Calculated properties

formula	space group	theory	result
MgFeRh4Ga2	P4/mmm, no. 123	r²SCAN	n(Fe 3d) per atom summed over filled states 6.4; band center ε_3d − EF of occupied Fe states -3.85 eV; n(Rh 4d) per atom summed over filled states 8.5; band center ε_4d − EF of occupied Rh states -2.67 eV; n(Ga 4s) per atom summed over filled states 1.2; band center ε_4s − EF of occupied Ga states -7.40 eV
LaNi5In	P63/mmc, no. 194	r²SCAN	n(La 5d) per atom summed over filled states 2.6; band center ε_5d − EF of occupied La states -2.86 eV; n(La 4f) per atom summed over filled states 0.2; band center ε_4f − EF of occupied La states -1.75 eV; n(Ni 3d) per atom summed over filled states 8.8; band center ε_3d − EF of occupied Ni states -1.82 eV
Sb2SiTe4	R-3m, no. 166	r2SCAN+rVV10	n(Sb 5s) per atom summed over filled states 1.9; Sb 5s-band center vs. VBM (occupied states) -9.38 eV; n(Sb 5p) per atom summed over filled states 2.8; Sb 5p-band center vs. VBM (occupied states) -4.29 eV; n(Si 3p) per atom summed over filled states 2.2; n(Te 5s) per atom summed over filled states 1.8
Li3Cr2(PO4)2F2	P-1, no. 2	r2SCAN+U	n(Cr 3d) per atom summed over filled states 4.2; Cr 3d-band center vs. VBM (occupied states) -3.20 eV; n(P 3p) per atom summed over filled states 1.1; P 3p-band center vs. VBM (occupied states) -7.89 eV; n(O 2p) per atom summed over filled states 5.1; O 2p-band center vs. VBM (occupied states) -5.62 eV
Mn5Nb(PO4)6	P1, no. 1	r2SCAN+U	n(O 2p) per atom summed over filled states 5.1; O 2p-band center vs. VBM (occupied states) -3.88 eV
C16H12CuN4O4	C2/c	r2SCAN+rVV10	n(N 2p) per atom summed over filled states 3.5; N 2p-band center vs. VBM (occupied states) -6.10 eV; n(H 1s) per atom summed over filled states 0.6; H 1s-band center vs. VBM (occupied states) -6.97 eV
Ba2La2MgTi3O12	R-3m, no. 166	r²SCAN	n(Ba 5p) per atom summed over filled states 5.9; Ba 5p-band center vs. VBM (occupied states) -10.19 eV; n(La 5d) per atom summed over filled states 1.1; La 5d-band center vs. VBM (occupied states) -2.55 eV; n(La 4f) per atom summed over filled states 0.2; La 4f-band center vs. VBM (occupied states) -1.52 eV
MgIn2VF6	Fm-3m	r2SCAN+U	n(F 2p) per atom summed over filled states 5.7; F 2p-band center vs. VBM (occupied states) -5.85 eV